We ran r2SCAN meta-GGA on a Zn atom (bonded to 4 O; 3.41 Å from the defect) at an O vacancy holding two H (charge 0; as two H on metals; the missing O was bonded to 1 In and 3 Zn; nearest metals Zn at 1.9 Å, Zn at 2.0 Å, In at 2.1 Å, Zn at 2.7 Å and Zn at 2.9 Å) in amorphous In-Zn oxide (In:Zn = 1:2) (remark: such values missed their lab check; a learned potential made the glass) and found that its quadrupole coupling C_Q of ⁶⁷Zn is 19.8 MHz and its field-gradient asymmetry η is 0.09.
When a Zn atom (bonded to 4 O; 3.99 Å from the defect) at an O vacancy (charge 0; the missing O was bonded to 2 Ga and 1 Zn; nearest metals Ga at 1.5 Å, Ga at 1.7 Å, Zn at 2.5 Å, Ga at 3.5 Å and Ga at 3.8 Å) in amorphous Ga-Zn oxide (Ga:Zn = 1:1) is calculated with r2SCAN meta-GGA (remark: such values missed their lab check; a learned potential made the glass), the quadrupole coupling C_Q of ⁶⁷Zn is 17.3 MHz and the field-gradient asymmetry η is 0.20.
When a Zn atom (bonded to 4 O at 1.93 to 1.99 Å) (the higher in coupling of 2 such) in amorphous indium zinc oxide with an atomic In:Zn ratio of 1:5 (defect-free, melt-quenched sample 4) is calculated with LAK on r2SCAN geometries (remark: such values missed their lab check; a learned potential made the glass), the quadrupole coupling C_Q of ⁶⁷Zn is 12.3 MHz.
We ran r2SCAN with semicore states on a Zn atom (bonded to 4 O at 1.93 to 2.09 Å) in amorphous gallium zinc oxide with an atomic Ga:Zn ratio of 1:5 (defect-free, melt-quenched sample 4) (remark: such values missed their lab check; a learned potential made the glass) and found that its quadrupole coupling C_Q of ⁶⁷Zn is 27.7 MHz.
We ran LAK on r2SCAN geometries on a Zn atom (bonded to 4 O; 4.00 Å from the defect) at an O vacancy (charge 0; the missing O was bonded to 1 Ga and 2 Zn; nearest metals Zn at 1.3 Å, Ga at 1.6 Å, Zn at 1.7 Å, Zn at 3.4 Å and Ga at 3.5 Å) in amorphous gallium zinc oxide with an atomic Ga:Zn ratio of 1:2 (remark: such values missed their lab check; a learned potential made the glass) and found that its quadrupole coupling C_Q of ⁶⁷Zn is -23.3 MHz.